Simulation summary

hexagonal gallium nitride, substitutional Tc impurity at the Ga site, charge +2, spin 1, about C3v symmetry, nucleus: Ga with 4 N at 1.93 to 2.03 Å, 3.26 Å from the atom with the most spin, mean of 3 alike; PBEsol on HSE06 geometries (remark: the isotropic part lacks core polarization); ⁶⁹Ga isotropic hyperfine coupling: 26.8 MHz; Ga-69 dipolar hyperfine constant A_dip (A∥ = A_iso + 2A_dip): 3.38 MHz